Formula; Symmetry; Case; Method; E_vac − EF [eV]
monoclinic Ni₈PtV₂; C2/m, No. 12; (001) surface, 10.8 Å thick film; r2SCAN; 4.4
tetragonal ZnMgSr₂; P4/mmm, No. 123; (110) surface, 5.5 Å thick film; rMS-RPBEl; 2.5
monoclinic Pt₅Rh₂Mo₂; C2/m, No. 12; (100) surface, 16.5 Å thick film; PBEsol; 5.1
cubic AgPdYMg; F-43m, No. 216; (110) surface, 16.8 Å thick film; r2SCAN; 3.4